Relaxed structures from a DFT study of Mo on Ga's site in Ga7AlAs8 (F-43m)

They can include metastable forms and reference structures, such as a clean host or a free molecule. Learned potentials proposed many of the starting structures, and made any amorphous part.

A periodic cell (Al4As32Ga27Mo, charge +1, net moment 2 μB), relaxed in HSE06:
64
Lattice="0 11.3396 0 -11.3396 0 0 0 0 11.3396" pbc="T T T"
Ga -8.495 2.845 0.014
Al -0.007 5.667 0.004
Ga -2.855 8.485 0.01
Al -5.672 11.333 0.004
Mo -0.038 11.302 0.033
As -7.072 1.426 1.412
As -1.428 1.449 1.426
As -9.914 4.268 1.412
As -4.247 4.262 1.417
As -7.078 7.093 1.418
As -1.414 7.09 1.414
As -9.891 9.911 1.426
As -4.249 9.926 1.414
Ga -8.481 0.042 2.85
Ga -5.665 2.843 2.833
Ga -8.497 5.675 2.833
Ga -2.834 5.681 2.835
Ga -5.658 8.506 2.835
Ga -11.298 2.859 2.85
Ga -0.009 8.484 2.855
Ga -2.856 11.331 2.855
As -7.083 4.257 4.249
As -1.415 4.258 4.246
As -7.082 9.924 4.246
As -1.417 9.923 4.249
As -9.928 1.412 4.267
As -4.258 1.426 4.259
As -9.914 7.082 4.259
As -4.259 7.081 4.256
Ga -5.676 0.011 5.675
Ga -8.5 2.84 5.664
Ga -2.833 2.844 5.664
Ga -11.329 5.663 5.675
Al -5.672 5.667 5.671
Ga -8.496 8.507 5.665
Ga -2.837 8.503 5.658
Al -0.007 11.333 5.67
As -7.091 1.429 7.092
As -1.411 1.426 7.073
As -9.911 4.249 7.092
As -4.251 4.256 7.081
As -7.083 7.089 7.081
As -1.416 7.091 7.078
As -9.914 9.929 7.073
As -4.249 9.924 7.078
Ga -2.852 0.041 8.478
Ga -5.664 2.84 8.499
Ga -0.014 2.847 8.493
Ga -8.5 5.676 8.5
Ga -2.835 5.675 8.494
Ga -11.299 8.488 8.478
Ga -5.664 8.505 8.494
Ga -8.493 11.325 8.493
As -9.948 1.392 9.947
As -4.266 1.412 9.927
As -7.093 4.246 9.911
As -1.415 4.267 9.911
As -9.928 7.074 9.928
As -4.259 7.081 9.915
As -7.073 9.925 9.911
As -1.43 9.91 9.887
Ga -2.854 2.862 11.298
Ga -5.676 5.664 11.331
Ga -8.478 8.486 11.298

A periodic cell (Al4As32Ga27Mo, charge +1, net moment 2 μB), relaxed in DD-RSH-CAM:
64
Lattice="0 11.3396 0 -11.3396 0 0 0 0 11.3396" pbc="T T T"
Ga -8.497 2.842 0.013
Al -0.008 5.667 0.004
Ga -2.853 8.487 0.009
Al -5.673 11.332 0.005
Mo -0.04 11.3 0.036
As -7.068 1.424 1.407
As -1.426 1.449 1.423
As -9.916 4.271 1.407
As -4.247 4.261 1.417
As -7.079 7.093 1.417
As -1.41 7.088 1.41
As -9.891 9.914 1.423
As -4.252 9.929 1.411
Ga -8.482 0.042 2.849
Ga -5.665 2.843 2.832
Ga -11.298 2.858 2.849
Ga -8.497 5.675 2.832
Ga -2.834 5.682 2.835
Ga -5.658 8.506 2.835
Ga -0.008 8.485 2.853
Ga -2.854 11.332 2.853
As -1.415 4.258 4.245
As -7.082 9.925 4.245
As -9.932 1.408 4.271
As -4.258 1.425 4.259
As -7.08 4.26 4.251
As -9.914 7.082 4.259
As -4.262 7.078 4.26
As -1.414 9.926 4.25
Ga -5.677 0.011 5.675
Ga -8.5 2.839 5.664
Ga -2.833 2.844 5.664
Ga -11.329 5.663 5.676
Al -5.673 5.667 5.671
Ga -8.496 8.507 5.664
Ga -2.837 8.503 5.657
Al -0.008 11.332 5.67
As -7.093 1.429 7.093
As -1.407 1.424 7.07
As -9.911 4.247 7.093
As -4.254 4.26 7.078
As -7.08 7.086 7.078
As -1.416 7.092 7.079
As -9.916 9.933 7.069
As -4.248 9.924 7.079
Ga -2.851 0.042 8.479
Ga -5.665 2.84 8.5
Ga -0.013 2.844 8.496
Ga -8.5 5.675 8.5
Ga -2.835 5.676 8.494
Ga -11.298 8.489 8.479
Ga -5.664 8.505 8.494
Ga -8.496 11.327 8.496
As -4.27 1.408 9.931
As -7.094 4.246 9.912
As -1.411 4.27 9.913
As -9.932 7.07 9.931
As -4.258 7.082 9.915
As -7.07 9.929 9.913
As -1.427 9.913 9.889
As -9.953 1.387 9.952
Ga -2.853 2.861 11.297
Ga -5.676 5.664 11.33
Ga -8.479 8.487 11.297
